When cubic Laves phase CaPd2 is calculated with revTPSS, the electronic density of states near the Fermi level (within about 0.2 eV) is 0.571 states/eV per atom.
When NbWO5 in I4mm, No. 107 is calculated with r²SCAN, the electronic density of states near the Fermi level (within about 0.2 eV) is 0.274 states/eV per atom.
When MgSnGe2Sb4 in Cm, No. 8 (+1.5% uniaxial strain along [010]) is calculated with LDA, the electronic density of states near the Fermi level (within about 0.2 eV) is 0.402 states/eV per atom and the σ_uniaxial (tensile > 0) is 1.545 GPa.
When Co2Si in P6_3/mmc, No. 194 (at 3 GPa) is calculated with LDA, the electronic density of states near the Fermi level (within about 0.2 eV) is 0.937 states/eV per atom.
We ran PBE+D3(BJ) on SbVTe4 in P-6m2, No. 187 and found that its electronic density of states near the Fermi level (within about 0.2 eV) is 0.526 states/eV per atom, its spin polarization near E_F is -26.80 % and its largest on-site spin moment is 0.914 μB.
When Sc2Mn2N3Cl3 in P-6m2, No. 187 is calculated with LDA, the electronic density of states near the Fermi level (within about 0.2 eV) is 0.189 states/eV per atom, the spin polarization near E_F is 70.72 % and the largest on-site spin moment is 3.869 μB.
We ran SCAN on NbLi in Pm-3m, No. 221 and found that its electronic density of states near the Fermi level (within about 0.2 eV) is 0.608 states/eV per atom and its average Fermi velocity is 4.964 10⁵ m/s.
When CdAg2Ge in Fm-3m, No. 225 is calculated with PW91, the electronic density of states near the Fermi level (within about 0.2 eV) is 0.341 states/eV per atom and the average Fermi velocity is 9.636 10⁵ m/s.
When PdCoO2 delafossite is calculated with r²SCAN (remark: doubtful), the electronic density of states near the Fermi level (within about 0.2 eV) is 0.144 states/eV per atom.
When Ga5NAs4 in R3m is calculated with LDA, the electronic density of states near the Fermi level (within about 0.2 eV) is 0.075 states/eV per atom.
When VWSi4 in F222, No. 22 is calculated with SCAN, the electronic density of states near the Fermi level (within about 0.2 eV) is 0.472 states/eV per atom.
When VNbO4 in P-4m2 (at 4 GPa) is calculated with PBEsol, the electronic density of states near the Fermi level (within about 0.2 eV) is 0.349 states/eV per atom, the spin polarization near E_F is 84.22 % and the largest on-site spin moment is 1.698 μB.
We ran LDA on CuVSSe in Pmm2 (+1% biaxial strain in the (001) plane, other dimensions held) and found that its electronic density of states near the Fermi level (within about 0.2 eV) is 0.446 states/eV per atom, its average Fermi velocity is 2.524 10⁵ m/s, its spin polarization near E_F is 99.55 %, its largest on-site spin moment is 2.224 μB, its E_strain is 2.310 meV/atom and its average in-plane stress (tensile positive) is 1.910 GPa.
When TaNb3N4 in Pm, No. 6 (-0.5% uniaxial strain along [010]) is calculated with r²SCAN, the electronic density of states near the Fermi level (within about 0.2 eV) is 0.272 states/eV per atom.
We ran SCAN on Pt in Fm-3m and found that its electronic density of states near the Fermi level (within about 0.2 eV) is 1.614 states/eV per atom and its average Fermi velocity is 4.591 10⁵ m/s.
When SrMnNO2 in P4/mmm, No. 123 is calculated with AM05, the electronic density of states near the Fermi level (within about 0.2 eV) is 0.327 states/eV per atom, the spin polarization near E_F is 39.36 % and the largest on-site spin moment is 1.908 μB.
We ran r²SCAN on SiGe5C2 in P3m1, No. 156 and found that its electronic density of states near the Fermi level (within about 0.2 eV) is 0.260 states/eV per atom.
When BiSb in P4/mmm (started as Pm) is calculated with r²SCAN+SOC, the electronic density of states near the Fermi level (within about 0.2 eV) is 0.537 states/eV per atom and the relative energy E_rel (reference: P4/mmm structure) is 0.00 meV/atom.
When CaMnAsBr in Pmm2, No. 25 is calculated with PBE (remark: not the ground state), the electronic density of states near the Fermi level (within about 0.2 eV) is 0.231 states/eV per atom, the average Fermi velocity is 2.858 10⁵ m/s, the spin polarization near E_F is -29.57 % and the largest on-site spin moment is 4.259 μB.
When Re2FeCu in Pmm2, No. 25 (-2.4% uniaxial strain along [001]) is calculated with vdW-DF-cx, the electronic density of states near the Fermi level (within about 0.2 eV) is 0.794 states/eV per atom, the average Fermi velocity is 3.636 10⁵ m/s, the spin polarization near E_F is -6.52 % and the largest on-site spin moment is 1.563 μB.
We ran r²SCAN on RhCo2Ag in P3m1, No. 156 and found that its electronic density of states near the Fermi level (within about 0.2 eV) is 0.713 states/eV per atom, its average Fermi velocity is 4.005 10⁵ m/s, its spin polarization near E_F is -50.94 % and its largest on-site spin moment is 2.046 μB.
We ran PBE on ScTaSb2Cl2 in P2/m, No. 10 (at 8 GPa) and found that its electronic density of states near the Fermi level (within about 0.2 eV) is 0.492 states/eV per atom.
When Sn6PbSi3 in Cm, No. 8 is calculated with revPBE (remark: doubtful), the electronic density of states near the Fermi level (within about 0.2 eV) is 0.033 states/eV per atom.
When SrPd2As2 in P4/nmm, No. 129 is calculated with BLYP, the electronic density of states near the Fermi level (within about 0.2 eV) is 0.485 states/eV per atom.